Relaxed structures from a DFT study of the reaction Ta-N-H* + AlCl3 → Ta-N-AlCl2* + HCl (next cycle's ligand exchange; following N-H* + TaCl5 → N-TaCl4* + HCl and then N-TaCl4* + NH3 → N-TaCl3(NH2)* + HCl and then N-TaCl3(NH2)* + NH3 → N-TaCl2(NH2)2* + HCl and then N-TaCl2(NH2)2* + NH3 → N-TaCl(NH2)3* + HCl and then N-TaCl(NH2)3* + NH3 → N-Ta(NH2)4* + HCl; the grafted Ta is bonded to one NH of the surface) on β-Si3N4(0001) with 6.0 NH2 and 6.0 NH per nm²

They can include metastable forms, forms that only their symmetry keeps from distorting, and reference structures, such as a clean host or a free molecule. Many lattices were held, and may come from another functional. Learned potentials proposed many of the starting structures, and made any amorphous part.

A slab (52 H, 73 N, 45 Si and 1 Ta atoms), relaxed in r2SCAN+rVV10 with the first 60 atoms held:
171
Lattice="13.1581 0 0 -6.5791 11.3953 0 0 0 27.5" pbc="T T F"
H 10.907 0.976 6
H 6.859 1.361 6
H 1.971 1.461 6
H 4.328 4.775 6
H 0.28 5.159 6
H 8.55 5.26 6
H -2.251 8.573 6
H 6.859 8.958 6
H 1.971 9.058 6
H 4.546 1.866 6.36
H -0.657 2.727 6.36
H 9.268 3.005 6.359
H -2.033 5.664 6.36
H 5.922 6.525 6.36
H 2.69 6.803 6.359
H 4.546 9.463 6.36
H -0.657 10.323 6.36
H -3.89 10.602 6.359
N 8.772 0 7.197
Si 10.487 0.212 7.197
Si 7.731 1.378 7.197
Si 1.52 2.207 7.197
N -0.203 2.392 7.197
N 4.609 2.426 7.197
N 8.752 2.779 7.197
N 2.193 3.798 7.197
Si 3.908 4.011 7.197
Si 1.152 5.177 7.197
Si 8.099 6.006 7.197
N -1.97 6.225 7.197
N 6.376 6.19 7.197
N 2.173 6.577 7.197
N -4.386 7.597 7.197
Si -2.672 7.809 7.197
Si 7.731 8.975 7.197
Si 1.52 9.804 7.197
N -0.203 9.989 7.197
N 4.609 10.023 7.197
N -4.406 10.375 7.197
N 4.386 0 8.649
N 10.985 1.02 8.649
N 1.97 1.372 8.649
N 6.782 1.406 8.649
Si 5.059 1.591 8.649
Si -1.152 2.42 8.649
Si 9.251 3.586 8.649
N -2.193 3.798 8.649
N 4.406 4.818 8.649
N 0.203 5.205 8.649
N 8.549 5.171 8.649
Si -1.52 5.39 8.649
Si 5.427 6.218 8.649
Si 2.672 7.384 8.649
N 4.386 7.597 8.649
N -2.173 8.617 8.649
N 1.97 8.969 8.649
N 6.782 9.003 8.649
Si 5.059 9.188 8.649
Si -1.152 10.017 8.649
Si -3.908 11.183 8.649
Si 10.492 0.202 10.102
Si 7.738 1.391 10.103
Si 1.505 2.208 10.102
N -0.219 2.392 10.095
N 4.617 2.413 10.095
N 8.761 2.792 10.094
N 2.192 3.798 10.132
Si 3.914 3.997 10.101
Si 1.158 5.188 10.102
Si 8.086 6.006 10.102
N -1.962 6.212 10.094
N 6.361 6.191 10.094
N 2.183 6.589 10.093
N -4.386 7.597 10.133
Si -2.665 7.798 10.101
Si 7.739 8.988 10.101
Si 1.505 9.805 10.099
N -0.22 9.988 10.093
N 4.617 10.01 10.094
N -4.399 10.391 10.096
N 2.193 11.394 10.129
N 4.385 0.004 11.646
N 10.991 1.001 11.554
N 1.951 1.378 11.557
N 6.798 1.421 11.556
Si 5.081 1.59 11.558
Si -1.164 2.407 11.557
Si 9.244 3.599 11.559
N 10.964 3.797 11.646
N 4.41 4.803 11.553
N 0.215 5.225 11.557
N 8.531 5.175 11.556
Si -1.507 5.384 11.555
Si 5.418 6.205 11.554
Si 2.67 7.4 11.551
N 4.388 7.597 11.649
N -2.17 8.601 11.556
N 1.947 8.969 11.554
N 6.795 9.018 11.556
Si 5.075 9.185 11.553
Si -1.167 10.009 11.552
Si -3.912 11.202 11.557
N -0.156 2.427 12.936
N 4.568 2.457 12.937
N 8.747 2.728 12.941
N -2.025 6.248 12.934
N 6.424 6.221 12.934
N 2.193 6.517 12.942
N -0.164 10.027 12.933
N 4.557 10.052 12.932
N -4.401 10.322 12.94
Si 10.475 0.237 13.024
Si 7.719 1.366 13.032
Si 1.537 2.213 13.019
Si 3.901 4.024 13.016
Si 1.143 5.16 13.019
Si 8.118 6.005 13.02
Si -2.684 7.822 13.016
Si 7.725 8.961 13.016
Si 1.529 9.823 13.007
N 8.771 0 13.168
N 2.196 3.803 13.18
N 8.77 7.599 13.187
H 4.168 1.825 13.63
H 9.5 2.678 13.63
H -0.503 3.092 13.629
H -2.441 5.614 13.618
H 2.986 6.404 13.581
H 6.079 6.891 13.62
H 4.208 9.42 13.647
H -3.644 10.279 13.624
H -0.5 10.719 13.604
H 1.797 7.912 14.21
N 10.904 1.127 14.43
N 6.738 1.278 14.433
N 2.1 1.381 14.426
N 4.336 4.945 14.413
N 0.145 5.112 14.428
N 8.675 5.176 14.428
N -2.213 8.713 14.426
N 1.946 8.913 14.423
N 6.717 8.91 14.432
H -0.523 5.866 14.53
H -1.214 8.872 14.503
H 1.786 0.428 14.553
H 11.884 1.336 14.563
H 8.375 4.22 14.563
H 5.316 5.138 14.564
H 6.113 9.711 14.573
H 6.067 1.996 14.653
H 7.081 0.764 15.237
H 10.479 0.742 15.273
H 2.016 1.914 15.282
H 3.87 4.677 15.269
H 0.665 4.982 15.287
H 8.622 5.71 15.285
H -2.582 8.322 15.284
H 7.246 8.718 15.275
H 4.656 8.211 15.713
H -0.403 10.082 16.196
Ta 2.211 9.262 16.327
N 4.037 8.402 16.496
N 0.47 10.282 16.674
N 3.035 10.991 16.985
H 9.076 0.411 17.247
H 4.542 8.203 17.352
H 3.968 11.04 17.369
N 1.543 7.795 17.511
H 0.257 10.844 17.49
H 2.104 6.999 17.779
H 0.677 7.832 18.028

A slab (1 Al, 3 Cl, 52 H, 73 N, 45 Si and 1 Ta atoms), relaxed in r2SCAN+rVV10 with the first 60 atoms held:
175
Lattice="13.1581 0 0 -6.5791 11.3953 0 0 0 27.5" pbc="T T F"
H 10.907 0.976 6
H 6.859 1.361 6
H 1.971 1.461 6
H 4.328 4.775 6
H 0.28 5.159 6
H 8.55 5.26 6
H -2.251 8.573 6
H 6.859 8.958 6
H 1.971 9.058 6
H 4.546 1.866 6.36
H -0.657 2.727 6.36
H 9.268 3.005 6.359
H -2.033 5.664 6.36
H 5.922 6.525 6.36
H 2.69 6.803 6.359
H 4.546 9.463 6.36
H -0.657 10.323 6.36
H -3.89 10.602 6.359
N 8.772 0 7.197
Si 10.487 0.212 7.197
Si 7.731 1.378 7.197
Si 1.52 2.207 7.197
N -0.203 2.392 7.197
N 4.609 2.426 7.197
N 8.752 2.779 7.197
N 2.193 3.798 7.197
Si 3.908 4.011 7.197
Si 1.152 5.177 7.197
Si 8.099 6.006 7.197
N -1.97 6.225 7.197
N 6.376 6.19 7.197
N 2.173 6.577 7.197
N -4.386 7.597 7.197
Si -2.672 7.809 7.197
Si 7.731 8.975 7.197
Si 1.52 9.804 7.197
N -0.203 9.989 7.197
N 4.609 10.023 7.197
N -4.406 10.375 7.197
N 4.386 0 8.649
N 10.985 1.02 8.649
N 1.97 1.372 8.649
N 6.782 1.406 8.649
Si 5.059 1.591 8.649
Si -1.152 2.42 8.649
Si 9.251 3.586 8.649
N -2.193 3.798 8.649
N 4.406 4.818 8.649
N 0.203 5.205 8.649
N 8.549 5.171 8.649
Si -1.52 5.39 8.649
Si 5.427 6.218 8.649
Si 2.672 7.384 8.649
N 4.386 7.597 8.649
N -2.173 8.617 8.649
N 1.97 8.969 8.649
N 6.782 9.003 8.649
Si 5.059 9.188 8.649
Si -1.152 10.017 8.649
Si -3.908 11.183 8.649
Si 10.486 0.197 10.1
Si 7.739 1.389 10.099
Si 1.508 2.21 10.101
N -0.217 2.389 10.094
N 4.615 2.415 10.09
N 8.762 2.791 10.091
N 2.192 3.801 10.131
Si 3.912 3.999 10.101
Si 1.158 5.191 10.103
Si 8.085 6.008 10.102
N -1.962 6.209 10.092
N 6.358 6.192 10.097
N 2.18 6.595 10.098
N -4.384 7.598 10.135
Si -2.66 7.796 10.105
Si 7.738 8.986 10.1
Si 1.503 9.799 10.114
N -0.221 9.984 10.096
N 4.616 10.008 10.096
N -4.401 10.388 10.092
N 2.189 11.39 10.128
N 6.796 1.433 11.546
Si 5.079 1.583 11.544
Si -1.171 2.396 11.544
Si 9.246 3.602 11.55
Si -1.504 5.374 11.548
Si -3.908 11.205 11.544
N 10.978 0.998 11.554
N 1.952 1.378 11.553
N 10.966 3.79 11.638
N 4.406 4.801 11.561
N 0.216 5.216 11.557
N 8.526 5.174 11.554
Si 5.412 6.207 11.557
Si 2.659 7.405 11.562
N -2.154 8.587 11.565
N 1.934 8.974 11.584
N 6.795 9.018 11.556
Si 5.072 9.185 11.559
Si -1.162 10.004 11.56
N -2.192 11.394 11.632
N 4.381 7.598 11.658
N -0.16 2.378 12.921
N 4.535 2.434 12.917
N 8.759 2.732 12.93
N -2.041 6.223 12.925
N 6.418 6.223 12.94
N 2.18 6.5 12.941
N 4.556 10.054 12.939
N -4.394 10.324 12.925
Si 10.464 0.232 13.023
Si 7.718 1.381 13.017
Si 1.533 2.194 13.025
Si 3.89 4.007 13.012
Si 1.137 5.141 13.029
Si 8.114 6.002 13.022
Si -2.678 7.803 13.03
Si 7.74 8.959 13.006
N -0.172 10.065 12.953
Si 1.522 9.825 13.066
N 8.764 0.015 13.177
N 2.185 3.783 13.184
N 8.771 7.593 13.182
H 4.145 1.793 13.607
H 9.497 2.714 13.633
H -2.492 5.594 13.592
H 2.938 6.427 13.621
H 6.074 6.889 13.632
H 4.168 9.433 13.646
H -3.665 10.354 13.632
H -0.474 10.821 13.577
H -0.634 2.808 13.706
H 1.802 7.937 14.151
N 6.699 1.335 14.383
N 2.066 1.379 14.441
N 4.381 4.852 14.448
N 8.674 5.172 14.426
H -0.617 5.809 14.436
N 6.751 8.955 14.428
H -1.341 9.188 14.367
N 10.922 1.102 14.45
H 5.997 2.044 14.519
H 5.373 5.064 14.482
N 0.213 5.226 14.488
N -2.136 8.568 14.465
N 1.956 8.916 14.466
H 1.779 0.432 14.635
H 8.344 4.231 14.589
H 6.185 9.787 14.554
H 11.907 1.106 14.683
H 0.006 4.366 14.977
H -2.795 8.922 15.143
H 10.38 0.816 15.259
H 7.084 0.99 15.25
H 2.182 1.923 15.284
H 4.124 4.324 15.277
H 8.675 5.721 15.276
H 7.272 8.753 15.274
H 4.888 8.482 15.392
H 1.426 6.035 15.911
H 3.088 6.002 16.011
H -0.545 8.156 16.009
N 4.302 8.581 16.217
N 2.256 6.517 16.278
Ta 2.339 8.45 16.396
Cl -1.927 11.097 16.619
N 0.05 8.391 16.808
Cl 1.586 11.096 16.867
H 4.891 8.626 17.04
H -0.099 7.67 17.511
Al -0.284 10.08 17.535
N 2.494 8.736 18.378
H 2.42 9.567 18.947
H 2.576 7.925 18.981
Cl -0.445 10.108 19.641

A slab (1 Al, 3 Cl, 52 H, 73 N, 45 Si and 1 Ta atoms), relaxed in r2SCAN+rVV10 with the first 60 atoms held:
175
Lattice="13.1581 0 0 -6.5791 11.3953 0 0 0 27.5" pbc="T T F"
H 10.907 0.976 6
H 6.859 1.361 6
H 1.971 1.461 6
H 4.328 4.775 6
H 0.28 5.159 6
H 8.55 5.26 6
H -2.251 8.573 6
H 6.859 8.958 6
H 1.971 9.058 6
H 4.546 1.866 6.36
H -0.657 2.727 6.36
H 9.268 3.005 6.359
H -2.033 5.664 6.36
H 5.922 6.525 6.36
H 2.69 6.803 6.359
H 4.546 9.463 6.36
H -0.657 10.323 6.36
H -3.89 10.602 6.359
N 8.772 0 7.197
Si 10.487 0.212 7.197
Si 7.731 1.378 7.197
Si 1.52 2.207 7.197
N -0.203 2.392 7.197
N 4.609 2.426 7.197
N 8.752 2.779 7.197
N 2.193 3.798 7.197
Si 3.908 4.011 7.197
Si 1.152 5.177 7.197
Si 8.099 6.006 7.197
N -1.97 6.225 7.197
N 6.376 6.19 7.197
N 2.173 6.577 7.197
N -4.386 7.597 7.197
Si -2.672 7.809 7.197
Si 7.731 8.975 7.197
Si 1.52 9.804 7.197
N -0.203 9.989 7.197
N 4.609 10.023 7.197
N -4.406 10.375 7.197
N 4.386 0 8.649
N 10.985 1.02 8.649
N 1.97 1.372 8.649
N 6.782 1.406 8.649
Si 5.059 1.591 8.649
Si -1.152 2.42 8.649
Si 9.251 3.586 8.649
N -2.193 3.798 8.649
N 4.406 4.818 8.649
N 0.203 5.205 8.649
N 8.549 5.171 8.649
Si -1.52 5.39 8.649
Si 5.427 6.218 8.649
Si 2.672 7.384 8.649
N 4.386 7.597 8.649
N -2.173 8.617 8.649
N 1.97 8.969 8.649
N 6.782 9.003 8.649
Si 5.059 9.188 8.649
Si -1.152 10.017 8.649
Si -3.908 11.183 8.649
Si 10.487 0.201 10.1
Si 7.738 1.39 10.101
Si 1.507 2.208 10.102
N -0.218 2.393 10.094
N 4.613 2.413 10.092
N 8.76 2.793 10.094
N 2.191 3.8 10.133
Si 3.911 3.998 10.101
Si 1.156 5.189 10.105
Si 8.086 6.007 10.102
N -1.962 6.21 10.096
N 6.359 6.191 10.096
N 2.182 6.589 10.094
N -4.384 7.598 10.133
Si -2.662 7.797 10.103
Si 7.739 8.987 10.099
Si 1.505 9.802 10.102
N -0.22 9.985 10.096
N 4.616 10.01 10.094
N -4.399 10.389 10.094
N 2.19 11.393 10.122
N 6.794 1.426 11.548
Si 5.078 1.584 11.549
Si -1.169 2.403 11.548
N 10.981 1.005 11.551
N 1.954 1.377 11.555
Si 9.241 3.601 11.558
N 4.407 4.802 11.557
N 0.215 5.225 11.564
N 8.527 5.177 11.558
Si -1.506 5.382 11.558
Si 5.414 6.206 11.556
Si 2.668 7.399 11.552
N -2.162 8.595 11.56
N 1.949 8.97 11.558
N 6.793 9.015 11.553
Si 5.073 9.187 11.554
Si -1.158 10.003 11.561
Si -3.907 11.201 11.552
N -2.19 11.392 11.643
N 10.963 3.796 11.651
N 4.385 7.598 11.653
N -0.158 2.39 12.925
N 4.553 2.443 12.925
N 8.743 2.734 12.942
N -2.039 6.239 12.941
N 6.416 6.223 12.94
N 2.189 6.505 12.94
N -0.155 10.022 12.948
N 4.567 10.062 12.931
N -4.398 10.325 12.934
Si 10.471 0.238 13.022
Si 7.711 1.372 13.022
Si 1.538 2.199 13.023
Si 3.896 4.012 13.014
Si 1.139 5.147 13.037
Si 8.11 6.007 13.022
Si -2.686 7.823 13.02
Si 7.73 8.965 13.007
Si 1.542 9.832 13.019
N 8.769 0.016 13.147
N 2.189 3.79 13.185
N 8.766 7.598 13.184
H 4.169 1.807 13.623
H 9.495 2.687 13.631
H -2.526 5.609 13.584
H 2.961 6.401 13.605
H 6.062 6.879 13.635
H -3.639 10.276 13.615
H -0.483 10.728 13.613
H -0.599 2.901 13.681
H 4.213 9.437 13.652
H 1.905 7.916 14.064
N 10.896 1.11 14.448
N 6.708 1.278 14.41
N 2.082 1.383 14.438
N 4.363 4.885 14.437
N 8.675 5.179 14.426
H -0.671 5.715 14.435
N -2.242 8.726 14.42
N 2.034 8.897 14.391
N 6.737 8.961 14.437
H 5.356 5.064 14.53
N 0.208 5.213 14.488
H -1.265 8.962 14.534
H 6.19 9.81 14.546
H 1.796 0.428 14.595
H 6.06 2.028 14.597
H 8.378 4.222 14.566
H 11.877 1.186 14.681
H 0.134 4.393 15.072
H 10.359 0.815 15.259
H 7.166 0.94 15.251
H 2.085 1.927 15.291
H 4.009 4.439 15.276
H 8.619 5.711 15.285
H -2.665 8.417 15.286
H 7.3 8.812 15.269
H 4.989 8.541 15.653
H 1.417 6.156 16.059
H 3.068 6.156 16.252
N 2.231 6.722 16.292
Ta 2.379 8.677 16.314
N 4.346 8.65 16.437
H -0.251 7.687 16.527
H -0.302 9.309 16.768
Cl 1.912 11.051 16.754
N 0.221 8.464 16.981
H 4.872 8.624 17.302
N 2.427 8.65 18.62
Al 0.596 8.238 18.821
H 3.043 7.935 18.996
H 2.699 9.539 19.029
Cl 0.303 6.202 19.348
Cl -0.424 9.664 20.004

A slab (1 Al, 3 Cl, 52 H, 73 N, 45 Si and 1 Ta atoms), relaxed in r2SCAN+rVV10 with the first 60 atoms held:
175
Lattice="13.1581 0 0 -6.5791 11.3953 0 0 0 27.5" pbc="T T F"
H 10.907 0.976 6
H 6.859 1.361 6
H 1.971 1.461 6
H 4.328 4.775 6
H 0.28 5.159 6
H 8.55 5.26 6
H -2.251 8.573 6
H 6.859 8.958 6
H 1.971 9.058 6
H 4.546 1.866 6.36
H -0.657 2.727 6.36
H 9.268 3.005 6.359
H -2.033 5.664 6.36
H 5.922 6.525 6.36
H 2.69 6.803 6.359
H 4.546 9.463 6.36
H -0.657 10.323 6.36
H -3.89 10.602 6.359
N 8.772 0 7.197
Si 10.487 0.212 7.197
Si 7.731 1.378 7.197
Si 1.52 2.207 7.197
N -0.203 2.392 7.197
N 4.609 2.426 7.197
N 8.752 2.779 7.197
N 2.193 3.798 7.197
Si 3.908 4.011 7.197
Si 1.152 5.177 7.197
Si 8.099 6.006 7.197
N -1.97 6.225 7.197
N 6.376 6.19 7.197
N 2.173 6.577 7.197
N -4.386 7.597 7.197
Si -2.672 7.809 7.197
Si 7.731 8.975 7.197
Si 1.52 9.804 7.197
N -0.203 9.989 7.197
N 4.609 10.023 7.197
N -4.406 10.375 7.197
N 4.386 0 8.649
N 10.985 1.02 8.649
N 1.97 1.372 8.649
N 6.782 1.406 8.649
Si 5.059 1.591 8.649
Si -1.152 2.42 8.649
Si 9.251 3.586 8.649
N -2.193 3.798 8.649
N 4.406 4.818 8.649
N 0.203 5.205 8.649
N 8.549 5.171 8.649
Si -1.52 5.39 8.649
Si 5.427 6.218 8.649
Si 2.672 7.384 8.649
N 4.386 7.597 8.649
N -2.173 8.617 8.649
N 1.97 8.969 8.649
N 6.782 9.003 8.649
Si 5.059 9.188 8.649
Si -1.152 10.017 8.649
Si -3.908 11.183 8.649
Si 10.49 0.199 10.101
Si 7.74 1.389 10.099
Si 1.507 2.209 10.101
N -0.218 2.394 10.094
N 4.612 2.413 10.09
N 8.763 2.791 10.094
N 2.19 3.801 10.133
Si 3.912 3.998 10.099
Si 1.156 5.191 10.103
Si 8.087 6.009 10.101
N -1.96 6.21 10.098
N 6.361 6.191 10.095
N 2.18 6.591 10.096
N -4.383 7.599 10.131
Si -2.661 7.798 10.105
Si 7.737 8.986 10.102
Si 1.505 9.802 10.104
N -0.218 9.989 10.093
N 4.615 10.008 10.097
N -4.402 10.389 10.093
N 2.192 11.392 10.125
N 6.795 1.426 11.545
Si 5.076 1.583 11.546
Si -1.166 2.403 11.549
N 10.986 1.002 11.553
N 1.956 1.378 11.553
Si 9.245 3.603 11.555
N 4.41 4.8 11.552
N 0.215 5.225 11.564
N 8.535 5.177 11.553
Si -1.507 5.387 11.563
Si 5.416 6.205 11.556
Si 2.666 7.4 11.556
N -2.153 8.596 11.561
N 1.943 8.97 11.564
N 6.791 9.01 11.555
Si 5.072 9.183 11.559
Si -1.159 10.01 11.555
Si -3.915 11.198 11.554
N -2.196 11.393 11.641
N -2.191 3.798 11.655
N 4.384 7.595 11.653
N -0.15 2.391 12.924
N 4.561 2.443 12.924
N 8.746 2.738 12.939
N 6.421 6.214 12.937
N 2.184 6.509 12.949
N -0.156 10.058 12.942
N 4.564 10.054 12.941
N -4.417 10.327 12.933
Si 10.476 0.232 13.023
Si 7.716 1.378 13.015
Si 1.545 2.197 13.023
Si 3.908 4.012 13.012
Si 1.151 5.139 13.024
Si 8.114 6.006 13.017
N -2.027 6.244 12.958
Si -2.684 7.833 13.027
Si 7.722 8.957 13.016
Si 1.541 9.836 13.025
N 8.773 0.021 13.154
N 2.202 3.787 13.181
N -4.386 7.594 13.172
H 4.164 1.809 13.617
H 9.498 2.696 13.628
H -2.55 5.619 13.579
H 2.971 6.404 13.599
H 6.081 6.887 13.625
H -3.657 10.269 13.614
H -0.45 10.819 13.563
H -0.593 2.894 13.684
H 4.203 9.43 13.662
H 1.85 7.933 14.082
N 10.91 1.118 14.442
N 6.701 1.289 14.397
N 2.093 1.378 14.434
N 4.356 4.91 14.41
N 8.69 5.18 14.419
H -0.721 5.541 14.403
N -2.257 8.778 14.394
N 2.008 8.913 14.401
N 6.736 8.874 14.435
H -1.377 9.273 14.403
N 0.219 5.168 14.484
H 1.808 0.424 14.596
H 6.044 2.037 14.563
H 8.381 4.231 14.575
H 5.335 5.112 14.554
H 6.065 9.615 14.59
H 11.891 1.178 14.677
H 0.242 4.348 15.075
H 7.153 0.974 15.247
H 10.355 0.857 15.252
H 2.145 1.917 15.287
H 3.894 4.636 15.266
H 8.681 5.721 15.273
H -2.64 8.591 15.31
H 7.266 8.683 15.277
H -0.341 8.104 15.533
H 0.404 6.697 15.676
N 0.29 7.603 16.158
H 2.215 6.038 16.448
Ta 2.221 8.731 16.354
N 2.801 6.847 16.619
H 4.913 8.359 16.707
N 4.157 9.028 16.746
Cl 1.94 11.104 16.729
H 4.525 9.965 16.853
H 3.682 6.555 17.019
Al -0.201 7.599 17.955
Cl -2.059 8.62 18.187
N 1.26 8.696 18.426
Cl -0.068 5.662 18.809
H 1.055 9.624 18.78
H 1.921 8.272 19.071

A slab (1 Al, 3 Cl, 52 H, 73 N, 45 Si and 1 Ta atoms), relaxed in r2SCAN+rVV10 with the first 60 atoms held:
175
Lattice="13.1581 0 0 -6.5791 11.3953 0 0 0 27.5" pbc="T T F"
H 10.907 0.976 6
H 6.859 1.361 6
H 1.971 1.461 6
H 4.328 4.775 6
H 0.28 5.159 6
H 8.55 5.26 6
H -2.251 8.573 6
H 6.859 8.958 6
H 1.971 9.058 6
H 4.546 1.866 6.36
H -0.657 2.727 6.36
H 9.268 3.005 6.359
H -2.033 5.664 6.36
H 5.922 6.525 6.36
H 2.69 6.803 6.359
H 4.546 9.463 6.36
H -0.657 10.323 6.36
H -3.89 10.602 6.359
N 8.772 0 7.197
Si 10.487 0.212 7.197
Si 7.731 1.378 7.197
Si 1.52 2.207 7.197
N -0.203 2.392 7.197
N 4.609 2.426 7.197
N 8.752 2.779 7.197
N 2.193 3.798 7.197
Si 3.908 4.011 7.197
Si 1.152 5.177 7.197
Si 8.099 6.006 7.197
N -1.97 6.225 7.197
N 6.376 6.19 7.197
N 2.173 6.577 7.197
N -4.386 7.597 7.197
Si -2.672 7.809 7.197
Si 7.731 8.975 7.197
Si 1.52 9.804 7.197
N -0.203 9.989 7.197
N 4.609 10.023 7.197
N -4.406 10.375 7.197
N 4.386 0 8.649
N 10.985 1.02 8.649
N 1.97 1.372 8.649
N 6.782 1.406 8.649
Si 5.059 1.591 8.649
Si -1.152 2.42 8.649
Si 9.251 3.586 8.649
N -2.193 3.798 8.649
N 4.406 4.818 8.649
N 0.203 5.205 8.649
N 8.549 5.171 8.649
Si -1.52 5.39 8.649
Si 5.427 6.218 8.649
Si 2.672 7.384 8.649
N 4.386 7.597 8.649
N -2.173 8.617 8.649
N 1.97 8.969 8.649
N 6.782 9.003 8.649
Si 5.059 9.188 8.649
Si -1.152 10.017 8.649
Si -3.908 11.183 8.649
Si 10.489 0.208 10.102
Si 7.739 1.391 10.1
Si 1.505 2.206 10.103
N -0.22 2.393 10.095
N 4.616 2.411 10.095
N 8.761 2.793 10.095
N 2.19 3.798 10.129
Si 3.911 3.995 10.099
Si 1.155 5.185 10.102
Si 8.088 6.008 10.101
N -1.962 6.213 10.096
N 6.362 6.19 10.094
N 2.18 6.586 10.091
N -4.383 7.597 10.126
Si -2.662 7.799 10.103
Si 7.741 8.984 10.101
Si 1.506 9.806 10.093
N -0.218 9.984 10.1
N 4.612 10.011 10.101
N -4.398 10.389 10.095
N 2.191 11.394 10.121
N 10.968 1.023 11.549
N 6.798 1.415 11.549
Si 2.673 7.389 11.545
N 1.964 8.97 11.545
N 1.96 1.377 11.553
Si 5.081 1.584 11.557
Si -1.165 2.412 11.558
Si 9.246 3.602 11.559
N 4.404 4.802 11.55
N 0.211 5.224 11.556
N 8.531 5.176 11.553
Si -1.509 5.394 11.564
Si 5.418 6.199 11.553
N -2.167 8.601 11.557
N 6.796 8.997 11.555
Si 5.08 9.183 11.553
Si -1.156 9.998 11.568
Si -3.907 11.2 11.555
N -2.193 3.806 11.656
N 4.388 7.593 11.652
N -2.185 11.39 11.657
N -0.157 2.4 12.937
N 4.573 2.454 12.935
N 8.739 2.737 12.941
N 6.421 6.203 12.936
N 2.184 6.507 12.942
N 4.607 10.081 12.93
N -4.419 10.334 12.935
Si 10.491 0.247 13.028
Si 7.716 1.372 13.021
Si 1.54 2.2 13.022
Si 3.899 4.016 13.013
Si 1.133 5.141 13.021
Si 8.117 5.999 13.021
N -2.013 6.268 12.95
Si -2.691 7.84 13.027
Si 7.736 8.96 13.009
Si 1.55 9.844 12.981
N -0.144 9.989 12.964
N 8.784 0.012 13.144
N 2.195 3.795 13.168
N 8.763 7.589 13.159
H 4.164 1.823 13.625
H 9.484 2.705 13.637
H -0.493 3.072 13.63
H -2.46 5.633 13.616
H 2.986 6.363 13.566
H -3.654 10.262 13.613
H -0.463 10.7 13.629
H 6.031 6.806 13.655
H 4.923 9.642 13.788
H 1.913 7.908 14.083
H 3.174 8.923 14.213
N 6.713 1.253 14.404
N 2.121 1.391 14.426
N 4.327 4.939 14.409
N 0.126 5.045 14.409
N 8.684 5.184 14.426
N -2.334 8.794 14.406
N 2.161 8.882 14.353
N 10.899 1.098 14.456
H -0.622 5.712 14.53
N 6.774 8.955 14.47
H 1.864 0.428 14.586
H 6.043 1.984 14.587
H 8.384 4.237 14.604
H 5.309 5.07 14.609
H -1.398 9.112 14.606
H 11.849 1.366 14.658
H 6.535 9.875 14.825
H 3.805 4.721 15.248
H -0.1 7.709 15.158
H 7.247 8.454 15.215
H 7.161 0.917 15.25
H 10.348 0.89 15.281
H 2.115 1.93 15.281
H 0.572 4.837 15.293
H 8.756 5.726 15.276
H -2.816 8.57 15.268
N 0.231 8.101 16.03
H 4.725 8.475 16.245
Ta 1.988 8.797 16.563
N 4.002 9.113 16.558
H 4.382 10.053 16.581
N 2.6 6.947 16.94
Cl 1.868 11.203 16.9
H 1.966 6.161 17.026
H 3.503 6.729 17.343
Al -0.567 7.848 17.657
Cl -2.448 8.808 17.957
Cl -0.587 5.785 18.233
N 0.889 8.759 18.498
H 0.686 9.681 18.872
H 1.363 8.23 19.224
